Al2BP3 (space group I-4m2, No. 119), shear strain of +4.5% between the [110] and [001] directions by DFT (r2SCAN) => computed Eg^dir 1.292 eV
Ca2NiPtGa (space group Imm2, No. 44), external pressure of 4.5 GPa by hybrid DFT (HSE06) => computed bandgap 0.0 eV
ZnIn6SiN8 (space group P-42m) by r²SCAN+D3(BJ)-ATM (remark: doubtful: the gap is so narrow that the bands may be inverted) => effective mass of electrons 0.05 m₀
Li2MgHgAs2 (space group P-4m2, No. 115) by hybrid DFT (HSE06) => computed bandgap 0.8 eV
Sc2Co3Ga (space group R-3m, No. 166), external pressure of 10 GPa by optPBE-vdW => softest optical mode frequency at q = 0 (negative if unstable) 112.9 cm⁻¹
NbIrTiAl (space group F-43m) by DFT-PBEsol (remark: not the ground state) => formation energy from the elements -0.4 eV per atom
BaPbGe2O6 (space group Fm-3m, No. 225) by DFT (LDA) => softest optical mode frequency at q = 0 (negative if unstable) 41.50 cm⁻¹
Ag2HgGeS2Te2 (space group C2, No. 5), -4.5% [010] uniaxial strain, lateral dimensions fixed by MACE-MPA-0 (machine-learned potential) => softest optical mode frequency at q = 0 (negative if unstable) 24.03 cm⁻¹
La6AsP3Se2 (space group C2, No. 5), (100) in-plane biaxial strain of +2.4% by DFT (r2SCAN) => lattice constant a 7.342 Å, lattice constant b 13.28 Å, c 7.640 Å, theoretical density 5.512 g/cm^3, mean NN distance 3.026 Å, shortest La–neighbor distance in the first coordination shell 3.002 Å
M'-YTaO4, (100) in-plane biaxial strain of -2% by DFT (r2SCAN) => maximum first-shell bond length around yttrium 2.467 Å, strain perpendicular to the (100) plane 1.327 %
Pb2Sn3HgTe6 (space group Cm, No. 8) by DFT-PBEsol (remark: without LO-TO splitting) => highest optical phonon frequency at Γ 115 cm⁻¹
TiTaWAl (space group F-43m, No. 216) by DFT-PBEsol (remark: without LO-TO splitting) => highest optical phonon frequency at Γ 324 cm⁻¹
GaPSSe3 (space group P1), +1% biaxial strain in the (001) plane by DFT-PBEsol (remark: without LO-TO splitting) => highest optical phonon frequency at Γ 501 cm⁻¹
CdZn2S2Se (space group I-4m2, No. 119) by Stillinger-Weber (force field) => V/N 23 Å³/atom
RuRhPtAl3 (space group Amm2, No. 38), (001) in-plane biaxial strain of +1.5% by DFT-PBEsol (remark: without LO-TO splitting) => highest optical phonon frequency at Γ 350 cm⁻¹
ZnO (space group R3m, No. 160), +4.5% [0001] uniaxial strain, lateral dimensions fixed by PET-OMat-S (machine-learned potential) => ΔE vs. the undeformed cell 15.66 meV per atom, applied uniaxial stress (σ > 0 for tension) 8.920 GPa
Li2LaAlO4 (space group I-42m, No. 121) by DFT-PBEsol => V/N 11 Å³/atom
CaGeTe2 (space group R-3m, No. 166) by PET-MAD-S 1.6 (machine-learned potential) => formation energy from the elements -0.9 eV per atom
HfSnPt2Se8 (space group P2/m), +2.4% uniaxial strain along [100], other dimensions held by DFT (LDA) => ΔE vs. the undeformed cell 4.293 meV per atom, applied uniaxial stress (σ > 0 for tension) 2.628 GPa
SrPtCuZn (space group R3m, No. 160), under uniaxial strain of +0.8% in the [1-100] direction by DFT (r2SCAN) => softest optical mode frequency at q = 0 (negative if unstable) 67.49 cm⁻¹
Hf2ZrTiO8 (space group Imm2, No. 44) by hybrid DFT (HSE06) => V/N 12 Å³/atom
WFeIrRh (space group I-4m2, No. 119) by RPA@PBEsol (remark: doubtful: it includes the strain energy of another functional's geometry) => formation energy from the elements -0.2 eV per atom
ZnIn4P4Se (space group R3m, No. 160) by r²SCAN+rVV10 => V/N 25 Å³/atom
Zn3PCl2I (space group Pm, No. 6) by DFT (r2SCAN) (remark: without LO-TO splitting) => highest optical phonon frequency at Γ 393 cm⁻¹
MgRhF6 (space group R-3, No. 148) by r²SCAN+SOC => largest local magnetic moment (spin contribution) 0.688 μ_B, max. abs. orbital moment on a single atom 0.017 μ_B
TiTaInC (space group P-6m2, No. 187), lattice parameters set to TiVInC values by DFT (r2SCAN) => ρph(300 K) in the ab plane 19.19 micro-ohm cm, ρc (phonon-limited, 300 K) 40.38 micro-ohm cm, λ 0.281, electron mean free path λ (300 K) 11.06 nm
Ru3Rh2Pt (space group P3m1) by vdW-DF-C09 => density of states within about 0.2 eV of the Fermi energy 1.142 states/eV per atom
Ba2RhVO6 (space group Fm-3m, No. 225), lattice parameters set to Ba2RhTaO6 values by TASK => computed Eg^dir 0.328 eV
Cr5Pb (space group Cmmm, No. 65) by DFT-PBEsol (remark: doubtful) => density of states within about 0.2 eV of the Fermi energy 0.631 states/eV per atom, DOS spin polarization near EF -62.59 %, Hill-averaged shear modulus GH 70.97 GPa, E_VRH 184.3 GPa, largest local magnetic moment (spin contribution) 1.547 μ_B, ν (Hill average) 0.299
ScNbCo4 (space group F-43m, No. 216) by hybrid DFT (HSE06) => formation energy from the elements 0.3 eV per atom
Ag2Al2SeS3 (space group C2, No. 5) by DFT (r2SCAN) => computed bandgap 2.3 eV
MgAl2Se4 (space group I-42m, No. 121) by DFT-PBEsol => effective mass of electrons 0.18 m₀